1. orthorhombic NbC (Immm, #71): PBEsol (remark: doubtful: the cell isn't fully relaxed) Debye temperature derived from elastic moduli 764.4 K [lab value: NbC (NaCl type, Fm-3m): Debye temperature = 761 K (calorimetric)]
2. orthorhombic BiAlO3 (Pcca, #54): PBEsol Debye temperature derived from elastic moduli 368.9 K
3. monoclinic SrYAuS3 (C2/m, #12): PBEsol Debye temperature derived from elastic moduli 279.2 K
4. Fr3HF2 (P-3m1): r2SCAN Debye temperature derived from elastic moduli 125.1 K
5. rhombohedral Lu2C (R-3m, #166): PBEsol Debye temperature derived from elastic moduli 241.1 K
6. PbTaO3 (Pm-3m): SevenNet-0 (machine-learned potential) Debye temperature derived from elastic moduli 327.7 K
7. Zn3SnPb2As3Sb3 (Cm): r2SCAN Debye temperature derived from elastic moduli 208.5 K
8. rhombohedral SrPdBr6 (R-3, #148): LDA Debye temperature derived from elastic moduli 152.8 K
9. orthorhombic CoAsO4 (Pnc2, #30): rev-vdW-DF2 Debye temperature derived from elastic moduli 766.5 K
10. trigonal Sr2CdZnO2S2 (P3m1, #156): HSE06 Debye temperature derived from elastic moduli 311.0 K
11. orthorhombic BaPd2Cd (Pmmn, #59): PBEsol Debye temperature derived from elastic moduli 177.4 K
12. monoclinic BaSrCaLaTe4 (P2/m, #10): HSE06 Debye temperature derived from elastic moduli 208.9 K
13. monoclinic Ta6O (C2/m, #12): PBEsol Debye temperature derived from elastic moduli 319.3 K
14. monoclinic MgCd2Sc6Al3 (C2/m, #12): PBEsol Debye temperature derived from elastic moduli 380.9 K
15. rhombohedral ScNi2TaO6 (R3, #146): HSE06 Debye temperature derived from elastic moduli 538.9 K
16. monoclinic IrRhPt4Al8 (P2/m, #10): PBEsol Debye temperature derived from elastic moduli 405.4 K